{"compound": "Al3GaSb4", "space_group": "Pmm2", "method": "MN15", "volume per atom [A^3/atom]": 28.7}
{"compound": "GeSi2", "space_group": "P-3m1", "system": "at 0.5 GPa", "method": "optB88-vdW", "volume per atom [A^3/atom]": 21.4}
{"compound": "Ge2S2SeTe", "space_group": "P3m1", "method": "rVV10", "volume per atom [A^3/atom]": 23.5}
{"compound": "AlHf2SiGe", "space_group": "Cm", "method": "PBEsol", "volume per atom [A^3/atom]": 16.9}
{"compound": "Ru2AgCu3", "space_group": "Amm2", "system": "at 1.5 GPa", "method": "HSE06", "volume per atom [A^3/atom]": 13.4}
{"compound": "AlNaS2", "space_group": "C2/c", "method": "LDA", "remark": "doubtful: it relaxed to a cell whose proportions differ from the given one's by over 8%", "volume per atom [A^3/atom]": 19.9}
{"compound": "Sc2Se", "space_group": "P4/nmm", "method": "PBEsol", "volume per atom [A^3/atom]": 21.4}
{"compound": "MoRuAu", "space_group": "Fmm2", "method": "HISS", "volume per atom [A^3/atom]": 15.4}